Calculated properties

At the PBEsol+D3 level, BaMgLa2O5 (space group Immm) shows a directionally averaged hole effective mass (harmonic mean) of 1.937 m₀.